Calculated properties

bismuth sulfide (Bi3S4) [R-3m], nanosheet, thickness of 2 layers by HSE06+D3(BJ) -> density of states within about 0.2 eV of the Fermi level 0.286 states/eV per atom
rhombohedral NdOF (11-20), slab thickness = 3.9 Å by MACE-MPA-0 (machine-learned potential) -> surface energy 0.84 J/m²
GeO2, thin (001)-oriented layer, thickness ≈ 10 Å by SOGGA -> electron affinity 5.70 eV
tetragonal zircon BiVO4 [I41/amd], W substituting for V, 1 in 6 by PBEsol+U -> net spin moment of the cell 1.002 μB, largest spin moment on one atom 0.498 μB
Ru2PtGa3 intermetallic [P4/mmm], (101) surface plane, slab thickness = 8.6 Å by PET-OMAD-S (machine-learned potential) -> surface energy 2.07 J/m²
YMnPt6 intermetallic [P4/mmm] by HSE06 -> density of states within about 0.4 eV of the Fermi level 0.497 states/eV per atom, spin polarisation near the Fermi level -2.89 %, largest spin moment on one atom 4.409 μB
beryllium zinc sulfide (BeZnS2) [Cm] by PBEsol (remark: doubtful: it relaxed to a cell whose proportions differ from the given one's by over 8%) -> calculated band gap 2.69 eV
Sc4Ir2Pt intermetallic [R-3m], neutral V_Ir, supercell of 28 atoms by HSE06 -> density of states within about 0.4 eV of the Fermi level 0.419 states/eV per atom
BaSrPt2Pb6 [Amm2] by r2SCAN -> elastic Debye temperature 106.1 K
MnCd4S4Se (100) [I-4], slab thickness = 9.2 Å by HISS -> calculated band gap 2.67 eV
In2PAs [Cc], neutral In vacancy (site 2 of 4), 32-atom cell, from the pure elements by optB86b-vdW (remark: doubtful: it includes the strain energy of another functional's geometry) -> formation energy 3.65 eV
FeZnPO5 [P-1], neutral Fe_Zn, supercell of 32 atoms by r2SCAN -> calculated widest gap near the Fermi level 0.944 eV, calculated gap between filled and empty levels 0.081 eV
Zn7S6Se [Cm], neutral V_S (site 5 of 6), 28-atom cell, μ_i = μ_i(pure element) by HSE06 (remark: doubtful: it includes the strain energy of another functional's geometry) -> formation energy 3.89 eV
chalcopyrite InAgTe2, Lu_In, 1 in every 8 substituted by r²SCAN+rVV10 -> substitution energy -1.76 eV
Mg6Pd2AlGa intermetallic [Pmm2] by r2SCAN -> density of states within about 0.4 eV of the Fermi level 0.344 states/eV per atom
Au4Cu5Zn intermetallic [C2/m], (110) surface plane, slab thickness = 11.2 Å by HSE06 -> work function 4.60 eV
Rh3Cu [I4/mmm], Ag substituting for Cu, 25% Ag by HSE06 -> density of states within about 0.4 eV of the Fermi level 0.936 states/eV per atom
pyrite PdN2 [Pa-3], (110) surface, 3.4 Å film by HSE03 (remark: doubtful: the gap is so narrow that the bands may be crossed or inverted) -> calculated smallest direct gap 1.227 eV
Rh2AgSi [P4/mmm], (110) surface, 6.1 Å film by HSE06 -> work function 4.98 eV
sodium magnesium copper fluoride (NaMgCuF6) [P312], neutral Cu_i, supercell of 27 atoms by r2SCAN -> largest shift of a host atom 2.043 Å
CoPtNi3 [R3m], (11-20) surface, 6.4 Å film by PBEsol -> net magnetic moment 0.88 μB per atom
Cu12InGaSn2 intermetallic [P-6m2] by r2SCAN -> formation energy -0.01 eV per atom
titanium platinum telluride (TiPt3Te8) [P-3m1], Rh_Pt (site 1 of 2), 1 in every 12 substituted by rVV10 -> substitution energy -0.21 eV
rhodium cobalt selenide (Rh2CoSe6), thin (100)-oriented layer, about 9 Å thick, orientation given in the ordered crystal's axes, with tellurium in place of the outermost selenium by HSE06 -> calculated band gap 0.00 eV